According to r²SCAN, tetragonal LaCo2C2 [P4/mbm, #127] has a volume of 14.9 Å³ per atom.
At the PBEsol with spin-orbit coupling, self-consistent level, rhombohedral HfCo3 [R-3m, #166] shows a self-consistent anisotropy constant K in PBEsol of 0.25 MJ/m³ and a self-consistent anisotropy energy per magnetic atom in PBEsol of 0.027 meV.
At the derived from VASP (SCAN) and from the RPA on formation and cohesion (on r²SCAN's orbitals) level, antiperovskite La3AlN [Pm-3m, #221] shows a disagreement between the RPA's formation energy and the functional's of 0.12 eV per atom.
At the r²SCAN level, a (110) slab of monoclinic ZrNb3Cr2Mn6 [Cm, #8] shows a surface energy of 2.18 J/m².
At the r²SCAN level, tetragonal HfVFeC [I4mm, #107] shows a bulk modulus of 172 GPa.
At the r²SCAN+rVV10 level, PtInS4 [P-3m1] shows a formation energy of -0.46 eV per atom.
According to r²SCAN, YMn3O5 [R3m] has a formation energy of -2.51 eV per atom.
At the r²SCAN level, orthorhombic Li3Sc5Ga3H5 [Imm2, #44] shows a largest atomic moment of 0.08 μB, a magnetisation of 0.00 T, a size of the spin polarisation at Fermi level of 8 % and a lead of parallel spins over the best other order of 9 meV per magnetic atom.
At the r²SCAN level, Cu15O12(AsO4)2 [P1] shows a largest atomic moment of 0.61 μB, a magnetisation of 0.00 T and a lead of parallel spins over the best other order of -41 meV per magnetic atom.
According to r²SCAN, orthorhombic SrHfPtAu2 [Pmmn, #59] has a density of 12.26 g/cm³, an energy above competing phases of 150 meV/atom, a cohesive energy of 4.95 eV/atom and a states at Fermi level of 0.41 per eV per atom.
According to HSE06, tetragonal Be2SiON2 [I-4m2, #119] has a theoretical band gap of 5.44 eV.
At the r²SCAN level, monoclinic Cu2ScAlO4 [C2/m, #12] shows a volume of 11.2 Å³ per atom.
At the r²SCAN+U+rVV10 level, trigonal Ni2ZrRuCl12 [P312, #149] shows a bulk modulus of 20 GPa.
According to r²SCAN+DMFT at 600 K with a fixed double counting, paramagnetic, FePd6Au [P4/mmm] has a paramagnet's gap by DMFT of 0.0 eV, a largest instantaneous local moment along one axis by DMFT of 3.30 μB and a paramagnet's largest lasting local moment along one axis by DMFT of 3.20 μB.
According to r²SCAN+U, monoclinic Zn7NiO8 [Cm, #8] has a volume of 11.8 Å³ per atom.
At the GGA-PBEsol level, monoclinic CaTi2V2N5 [C2/m, #12] shows a volume of 9.7 Å³ per atom.
At the r²SCAN level, monoclinic lead(II) titanate [P2/c, #13] shows a bulk modulus of 48 GPa. As measured, PbTiO3 (tetragonal perovskite, P4mm) has a bulk modulus of 88 GPa (single crystal, Brillouin light scattering).
According to PBEsol+DMFT at 600 K with a fixed double counting, paramagnetic, monoclinic NiTi7N8 [P2_1/m, #11] (double counting: fixed, bands: pbesol, kelvin: 600) has a paramagnet's gap by DMFT of 0.0 eV, a mass enhancement by DMFT of 2.21, an electronic heat capacity coefficient γ by DMFT, per formula unit of 60.4 mJ/(mol K²), a paramagnet's largest lasting local moment along one axis by DMFT of 0.63 μB and a largest instantaneous local moment along one axis by DMFT of 1.45 μB.
According to r²SCAN+rVV10, a (221) slab of tetragonal Mo2MnB2 [P4/mbm, #127] has a work function of 4.53 eV.
At the r²SCAN level, rhombohedral Sc2IrO5 [R-3m, #166] shows a volume of 14.0 Å³ per atom.
At the r²SCAN level, orthorhombic FeSi3 [Imma, #74] shows a volume of 13.3 Å³ per atom.
At the r²SCAN level, a (011) slab of orthorhombic TiMnCo4Ge2 [Amm2, #38] shows a surface energy of 1.75 J/m².
According to r²SCAN+rVV10, triclinic GaCrGeS5 [P-1, #2] has a largest atomic moment of 2.74 μB, a magnetisation of 0.00 T and a lead of parallel spins over the best other order of -11 meV per magnetic atom.
At the r²SCAN+rVV10 level, monoclinic HfSiF8 [P2_1, #4] shows a theoretical band gap of 7.27 eV.